Within TASK, NaAgF2 (space group P63/mmc) is found to have a lowest photon energy hν with α ≥ 10 μm⁻¹ of 5.858 eV, a reflectance at 589 nm of 4.040 %, a real part of the complex refractive index at 589 nm of 1.503, a k (589 nm) of 0.000, a real part of the complex refractive index at 193 nm of 1.737 and a k (193 nm) of 0.337.
Within r2SCAN meta-GGA, RbLiO (space group F-43m) is found to have a lowest photon energy hν with α ≥ 10 μm⁻¹ of 3.392 eV, a reflectance at 589 nm of 10.19 %, a real part of the complex refractive index at 589 nm of 1.938, a k (589 nm) of 0.000, a real part of the complex refractive index at 193 nm of 1.988 and a k (193 nm) of 0.389.
Within r2SCAN meta-GGA, NaSr$_2$NSe (space group P4/mmm, #123) is found to have a lowest photon energy hν with α ≥ 10 μm⁻¹ of 2.473 eV, a reflectance at 589 nm of 19.58 %, a real part of the complex refractive index at 589 nm of 2.539, a k (589 nm) of 0.323, a real part of the complex refractive index at 193 nm of 1.706 and a k (193 nm) of 1.433.
Within HLE17, CsIO$_3$ (space group Pmn2$_1$, #31) is found to have a lowest photon energy hν with α ≥ 10 μm⁻¹ of 3.784 eV, a reflectance at 589 nm of 11.03 %, a real part of the complex refractive index at 589 nm of 1.995, a k (589 nm) of 0.000, a real part of the complex refractive index at 193 nm of 1.635 and a k (193 nm) of 0.530.
SnSe$_2$ (space group R-3m, #166) was studied in DFT-LDA, where its lowest photon energy hν with α ≥ 10 μm⁻¹ equals 2.004 eV, its reflectance at 589 nm equals 35.78 %, its real part of the complex refractive index at 589 nm equals 3.891, its real part of the complex refractive index at 193 nm equals 1.070 and its k (193 nm) equals 2.386. Measurements on SnSe2 (P-3m1) find a refractive index of 2.88 (along c).
Within HSE06 hybrid DFT, TlSb$_2$O$_4$Br (space group P4/mmm, #123) is found to have a lowest photon energy hν with α ≥ 10 μm⁻¹ of 3.147 eV, a reflectance at 589 nm of 18.50 %, a real part of the complex refractive index at 589 nm of 2.510, a k (589 nm) of 0.000, a real part of the complex refractive index at 193 nm of 2.799 and a k (193 nm) of 1.761.
Within r²SCANh, Ba$_2$HfS$_4$ (space group I4/mmm, #139) is found to have a lowest photon energy hν with α ≥ 10 μm⁻¹ of 2.938 eV, a reflectance at 589 nm of 21.21 %, a real part of the complex refractive index at 589 nm of 2.706, a k (589 nm) of 0.054, a real part of the complex refractive index at 193 nm of 2.384 and a k (193 nm) of 1.303.
Li2SrPbSb2 (space group P-3m1) was studied in TASK, where its lowest photon energy hν with α ≥ 10 μm⁻¹ equals 1.625 eV, its reflectance at 589 nm equals 49.43 %, its real part of the complex refractive index at 589 nm equals 5.094, its k (589 nm) equals 1.777, its real part of the complex refractive index at 193 nm equals 1.298 and its k (193 nm) equals 1.502.
KSrSb (space group P4/nmm) (on the lattice of KCaSb) was studied in r2SCAN meta-GGA, where its lowest photon energy hν with α ≥ 10 μm⁻¹ equals 2.442 eV, its reflectance at 589 nm equals 26.00 %, its real part of the complex refractive index at 589 nm equals 3.061, its k (589 nm) equals 0.231, its real part of the complex refractive index at 193 nm equals 0.737 and its k (193 nm) equals 1.368.
Within r2SCAN meta-GGA, SrMgAlNbO$_6$ (space group F-43m, #216) is found to have a lowest photon energy hν with α ≥ 10 μm⁻¹ of 4.206 eV, a reflectance at 589 nm of 14.18 %, a real part of the complex refractive index at 589 nm of 2.208, a k (589 nm) of 0.000, a real part of the complex refractive index at 193 nm of 1.526 and a k (193 nm) of 0.775.
YAgF$_4$ (space group P4/mmm, #123) (with the lattice vectors of LaAgF$_4$) was studied in HSE06 hybrid DFT, where its lowest photon energy hν with α ≥ 10 μm⁻¹ equals 7.310 eV, its reflectance at 589 nm equals 3.777 %, its real part of the complex refractive index at 589 nm equals 1.482, its k (589 nm) equals 0.000, its real part of the complex refractive index at 193 nm equals 1.648 and its k (193 nm) equals 0.024.
Within DD-r²SCANH, BiNbO$_4$ (space group C2, #5) is found to have a lowest photon energy hν with α ≥ 10 μm⁻¹ of 5.519 eV, a reflectance at 589 nm of 13.58 %, a real part of the complex refractive index at 589 nm of 2.167, a k (589 nm) of 0.000, a real part of the complex refractive index at 193 nm of 3.194 and a k (193 nm) of 1.000.
K$_2$Na$_2$SSe (space group P4mm, #99) was studied in HSE06 hybrid DFT, where its lowest photon energy hν with α ≥ 10 μm⁻¹ equals 4.294 eV, its reflectance at 589 nm equals 10.10 %, its real part of the complex refractive index at 589 nm equals 1.932, its k (589 nm) equals 0.000, its real part of the complex refractive index at 193 nm equals 1.806 and its k (193 nm) equals 1.341.
Within DFT (PBEsol), SrHgF$_4$ (space group P4/mmm, #123) (with the lattice vectors of CaHgF$_4$) is found to have a lowest photon energy hν with α ≥ 10 μm⁻¹ of 4.325 eV, a reflectance at 589 nm of 7.477 %, a real part of the complex refractive index at 589 nm of 1.753, a k (589 nm) of 0.000, a real part of the complex refractive index at 193 nm of 1.748 and a k (193 nm) of 0.362.
CaHfIrAl (space group F-43m, #216) was studied in HSE06 hybrid DFT, where its lowest photon energy hν with α ≥ 10 μm⁻¹ equals 2.380 eV, its reflectance at 589 nm equals 45.13 %, its real part of the complex refractive index at 589 nm equals 5.094, its k (589 nm) equals 0.001, its real part of the complex refractive index at 193 nm equals 1.776 and its k (193 nm) equals 2.727.
Ca$_2$MgSe$_3$ (space group Immm, #71) was studied in r2SCAN meta-GGA, where its lowest photon energy hν with α ≥ 10 μm⁻¹ equals 3.891 eV, its reflectance at 589 nm equals 18.34 %, its real part of the complex refractive index at 589 nm equals 2.498, its k (589 nm) equals 0.000, its real part of the complex refractive index at 193 nm equals 2.427 and its k (193 nm) equals 1.875.
Within r2SCAN meta-GGA, MgPb$_2$S$_2$Se (space group I4/mmm, #139) is found to have a lowest photon energy hν with α ≥ 10 μm⁻¹ of 2.374 eV, a reflectance at 589 nm of 34.93 %, a real part of the complex refractive index at 589 nm of 3.871, a real part of the complex refractive index at 193 nm of 1.417 and a k (193 nm) of 1.926.
Within GW (G0W0@r²SCAN), NaIO3 (space group Pmn21) (remark: doubtful: the step to a band edge, which was taken from another method's bands, may not hold here) is found to have a lowest photon energy hν with α ≥ 10 μm⁻¹ of 4.306 eV, a reflectance at 589 nm of 10.37 %, a real part of the complex refractive index at 589 nm of 1.950, a real part of the complex refractive index at 193 nm of 1.989 and a k (193 nm) of 0.935. Experiment gives NaIO3 (orthorhombic, Pnma) a refractive index of 1.74 (at 589 nm, greatest principal value).
Within TASK, Mg$_5$HgO$_6$ (space group P-6m2, #187) is found to have a lowest photon energy hν with α ≥ 10 μm⁻¹ of 6.177 eV, a reflectance at 589 nm of 6.181 %, a real part of the complex refractive index at 589 nm of 1.648, a k (589 nm) of 0.118, a real part of the complex refractive index at 193 nm of 1.794 and a k (193 nm) of 0.179.
SrMg$_2$Sb$_2$ (space group I4/mmm, #139) (with the lattice vectors of SrMg$_2$Bi$_2$) was studied in SCAN, where its lowest photon energy hν with α ≥ 10 μm⁻¹ equals 1.906 eV, its reflectance at 589 nm equals 44.93 %, its real part of the complex refractive index at 589 nm equals 4.741, its k (589 nm) equals 1.216, its real part of the complex refractive index at 193 nm equals 0.721 and its k (193 nm) equals 2.028.
Within TASK, KNaLi$_2$Se$_2$ (space group P4mm, #99) is found to have a lowest photon energy hν with α ≥ 10 μm⁻¹ of 5.835 eV, a reflectance at 589 nm of 8.543 %, a real part of the complex refractive index at 589 nm of 1.826, a k (589 nm) of 0.000, a real part of the complex refractive index at 193 nm of 2.723 and a k (193 nm) of 0.579.
Within HSE06 hybrid DFT, Rb2NaIrO6 (space group Fm-3m) is found to have a lowest photon energy hν with α ≥ 10 μm⁻¹ of 2.186 eV, a reflectance at 589 nm of 32.48 %, a real part of the complex refractive index at 589 nm of 3.636, a k (589 nm) of 0.221, a real part of the complex refractive index at 193 nm of 1.636 and a k (193 nm) of 0.001.
CsAuO$_2$ (space group C2/m, #12) was studied in HSE06 hybrid DFT, where its lowest photon energy hν with α ≥ 10 μm⁻¹ equals 4.278 eV, its reflectance at 589 nm equals 11.64 %, its real part of the complex refractive index at 589 nm equals 2.036, its k (589 nm) equals 0.000 and its real part of the complex refractive index at 193 nm equals 1.766.
Within HSE06 hybrid DFT, Li$_2$HgTe$_2$ (space group I4/mmm, #139) is found to have a lowest photon energy hν with α ≥ 10 μm⁻¹ of 3.010 eV, a reflectance at 589 nm of 21.24 %, a real part of the complex refractive index at 589 nm of 2.701, a k (589 nm) of 0.146, a real part of the complex refractive index at 193 nm of 1.798 and a k (193 nm) of 2.000.
Rb2NaAsCl6 (space group Fm-3m) was studied in TASK, where its lowest photon energy hν with α ≥ 10 μm⁻¹ equals 4.259 eV, its reflectance at 589 nm equals 8.228 %, its real part of the complex refractive index at 589 nm equals 1.804, its k (589 nm) equals 0.000, its real part of the complex refractive index at 193 nm equals 2.470 and its k (193 nm) equals 0.482.
Within HSE06 hybrid DFT, BaHgF$_4$ (space group P4/mmm, #123) is found to have a lowest photon energy hν with α ≥ 10 μm⁻¹ of 5.590 eV, a reflectance at 589 nm of 4.972 %, a real part of the complex refractive index at 589 nm of 1.574, a k (589 nm) of 0.000 and a real part of the complex refractive index at 193 nm of 1.716.
Within HSE06 hybrid DFT, Rb$_2$NaScCl$_6$ (space group Fm-3m, #225) is found to have a lowest photon energy hν with α ≥ 10 μm⁻¹ of 5.887 eV, a reflectance at 589 nm of 6.395 %, a real part of the complex refractive index at 589 nm of 1.677, a k (589 nm) of 0.000, a real part of the complex refractive index at 193 nm of 1.781 and a k (193 nm) of 0.723.
Within HLE17, Mg2AlNbO6 (space group Fm-3m) is found to have a lowest photon energy hν with α ≥ 10 μm⁻¹ of 3.979 eV, a reflectance at 589 nm of 14.00 %, a real part of the complex refractive index at 589 nm of 2.196, a k (589 nm) of 0.000, a real part of the complex refractive index at 193 nm of 1.524 and a k (193 nm) of 0.814.
Na$_2$TiTeO$_6$ (space group Fm-3m, #225) was studied in HSE06 hybrid DFT, where its lowest photon energy hν with α ≥ 10 μm⁻¹ equals 4.815 eV, its reflectance at 589 nm equals 10.71 %, its real part of the complex refractive index at 589 nm equals 1.973, its k (589 nm) equals 0.000, its real part of the complex refractive index at 193 nm equals 1.453 and its k (193 nm) equals 0.946.